{"formula": "CdSb2Se", "sg": "P63/mmc", "xc": "r²SCAN with spin-orbit coupling", "signed inversion gap at the r2SCAN level (positive if normal, negative if inverted) [eV]": -0.75}
{"formula": "PtTeICl", "sg": "P21/m", "xc": "r²SCAN with spin-orbit coupling", "signed inversion gap at the r2SCAN level (positive if normal, negative if inverted) [eV]": 0.89}
{"formula": "BaPb2Sb2As2", "sg": "R-3m", "xc": "r²SCAN with spin-orbit coupling", "signed inversion gap at the r2SCAN level (positive if normal, negative if inverted) [eV]": -0.45}
{"formula": "Hf2Ru3As2", "sg": "R3m", "xc": "r²SCAN with spin-orbit coupling", "signed inversion gap at the r2SCAN level (positive if normal, negative if inverted) [eV]": -0.57}
{"formula": "SnTe", "sg": "P63/mmc", "xc": "r²SCAN with spin-orbit coupling", "signed inversion gap at the r2SCAN level (positive if normal, negative if inverted) [eV]": -0.42}
{"formula": "SrSn2As2", "sg": "R-3m", "xc": "r²SCAN with spin-orbit coupling", "signed inversion gap at the r2SCAN level (positive if normal, negative if inverted) [eV]": -0.05}
{"formula": "Li2InAs", "sg": "Fm-3m", "xc": "r²SCAN with spin-orbit coupling", "signed inversion gap at the r2SCAN level (positive if normal, negative if inverted) [eV]": -1.01}
{"formula": "α-Na2MgPb", "xc": "r²SCAN with spin-orbit coupling", "signed inversion gap at the r2SCAN level (positive if normal, negative if inverted) [eV]": -0.69}